compound & symmetry & system & theory & remark & result & experiment \\
\hline
AlGe$_3$Ti$_2$ & Pmmn & - & r2SCAN & - & volume 15.9 Å³ per atom & - \\
ZnAlSbS & R3m & - & TASK & - & calculated excess of the least direct gap over the band gap in TASK 0.00 eV & - \\
Fe$_2$Sc$_3$Si$_3$ & Cmcm & - & PBEsol & - & bulk modulus 135 GPa & - \\
As$_3$Cd$_2$PSn$_2$ & C2 & - & G0W0@r²SCAN (with r²SCAN's spin-orbit coupling added) & - & calculated least direct gap by G0W0 with spin-orbit coupling 0.34 eV; calculated excess of the least direct gap over the band gap by G0W0 with spin-orbit coupling 0.00 eV & - \\
BiSe$_3$Y & R3m & - & r²SCAN+rVV10 & - & net magnetic moment 0.00 μB per atom & - \\
SSeTl & C2 & - & r²SCAN+rVV10 & - & bulk modulus 25 GPa & - \\
LiY4Al3 & Im-3m & - & r2SCAN & - & shear modulus 42 GPa; Young's modulus 103 GPa & - \\
Al$_3$Sc$_4$Zn(10$\bar{1}$1) surface & R$\bar{3}$m & - & r2SCAN & - & work function 3.63 eV & - \\
B$_2$GeV$_5$(103) surface & I4/mcm & - & r²SCAN+rVV10 & - & surface energy 3.44 J/m² & - \\
wolframite-type NiO$_4$W(120) surface & - & - & r²SCAN+U & - & surface energy 1.03 J/m² & - \\
CdO$_5$Zn$_4$ & Cmc2$_1$ & - & r2SCAN & - & volume 12.6 Å³ per atom & - \\
La5Ge3 & P63/mcm & - & r2SCAN & - & calculated band gap 0.00 eV & band gap = 0 eV (metallic, no gap) \\
AuBaSb & P6$_3$/mmc & - & Meep, on r²SCAN & - & wire-grid extinction ratio at 365 nm 22.0 dB; wire-grid transmittance at 365 nm 66 % & - \\
GaPSr(011) surface & Pnma & - & r2SCAN & - & surface energy 0.78 J/m² & - \\
O$_5$Ta$_2$ & C2 & - & r²SCAN with the gap of HSE06, with independent particles & - & highest principal long-wave refractive index 2.41; energy of the single oscillator that stands for its dispersion 8.2 eV & - \\
B$_4$Ba$_2$O$_{11}$Sc$_2$ & C2/c & - & r2SCAN & - & density 4.14 g/cm³; energy above competing phases -4 meV/atom; cohesive energy 6.75 eV/atom & - \\
AsCs$_2$Te$_3$ & P2$_1$/c & - & r²SCAN+rVV10 & - & shear modulus 7 GPa; Young's modulus 18 GPa & - \\
kesterite AgCuSe$_4$SnZn & - & temperature: 300, mass of: Ag, mass: 63.5 & Boltzmann equation in r²SCAN+rVV10, with Ag's mass set to 63.5 & - & mean lattice thermal conductivity at 300 K by the Boltzmann equation in r2SCAN, with one element's mass changed 2.35 W/(m K); lattice thermal conductivity in its best direction at 300 K by the Boltzmann equation in r2SCAN, with one element's mass changed 2.37 W/(m K); lattice thermal conductivity in its worst direction at 300 K by the Boltzmann equation in r2SCAN, with one element's mass changed 2.31 W/(m K); ratio of the best direction's lattice thermal conductivity to the worst's at 300 K by the Boltzmann equation in r2SCAN, with one element's mass changed 1.02; mean lattice thermal conductivity with one isotope of each element at 300 K by the Boltzmann equation in r2SCAN, with one element's mass changed 2.36 W/(m K); mean width of the phonons, as a share of their frequency, at 300 K by the Boltzmann equation in r2SCAN, with one element's mass changed 4.66 % & - \\
RbNa2AsO4 & I-42m & - & r2SCAN & - & lattice thermal conductivity in its best direction at 300 K by the Boltzmann equation in r2SCAN 2.52 W/(m K) & - \\
SbSn$_3$Y$_2$ & I4$_1$/amd & - & r²SCAN+rVV10, harmonic & - & root-mean-square displacement of Sn along one axis at 298 K by r2SCAN with dispersion forces 0.0909 Å & - \\
BiLaSn(021) surface & Cmcm & - & r²SCAN+rVV10 & - & surface energy 0.91 J/m² & - \\
antiperovskite NSbSr$_3$ & Pm$\bar{3}$m & - & AMSET without the carriers' screening of phonons (r²SCAN's bands fitted to HSE06's, with spin-orbit coupling) & - & share of polar phonons in the pure crystal's scattering of holes at 600 K 99 %; ratio of the best axis's peak power factor with holes at 600 K by AMSET to the worst axis's at that doping 1.0; peak power factor with holes at 600 K by AMSET along the best axis 4.5 μW/(cm K²); conductivity with 10¹⁹ holes per cm³ at 600 K by AMSET 35 S/cm; mobility with 10¹⁹ holes per cm³ at 600 K by AMSET 22 cm²/(V s) & - \\
B$_2$Pt$_5$(311) surface & C2/c & - & r2SCAN & - & surface energy 1.47 J/m² & - \\
TaMnCo4 & F-43m & - & OFR2 & - & density 10.94 g/cm³; states at Fermi level 0.90 per eV per atom & - \\
A15 V3Ir & Pm-3n & (210) surface & r2SCAN & - & surface energy 3.20 J/m² & - \\
Cl$_4$Cs$_2$Mn & I4/mmm & - & r²SCAN+U+rVV10 & - & net magnetic moment 0.00 μB per atom & - \\
CdS$_4$Zn$_3$(001) surface & I$\bar{4}$2m & - & r²SCAN+rVV10 & - & surface energy 0.85 J/m² & - \\
ZrIrGe & Pnma & - & r2SCAN & - & volume 16.8 Å³ per atom & - \\
inverse spinel Fe$_2$NiO$_4$ & Imma & - & Boltzmann equation in the hybrid HSE06 & without scattering by spins & ratio of the best direction's lattice thermal conductivity to the worst's at 300 K by the Boltzmann equation in HSE06 1.07; lattice thermal conductivity in its worst direction at 300 K by the Boltzmann equation in HSE06 26.58 W/(m K); mean lattice thermal conductivity in HSE06 at 300 K 27.51 W/(m K) & Fe2NiO4 (inverse spinel, Fd-3m): thermal conductivity = 3.8 W/(m K) (298 K, approximate value) \\
Mg$_3$O$_4$Zn & Cm & - & r2SCAN & - & electronic permittivity 3.09; lowest optical vibration at Γ 137 cm⁻¹; highest vibration at Γ, with the longitudinal shift 702 cm⁻¹; mean frequency of the polar vibrations 453 cm⁻¹ & - \\
Zn2GaO2N & Cmc21 & - & r²SCANh, of the electrons alone, at long wavelengths & - & birefringence 0.037; refractive index 2.087 & - \\
Ca$_4$S$_3$Se(100) surface & Pm$\bar{3}$m & - & r2SCAN & - & surface energy 0.48 J/m² & - \\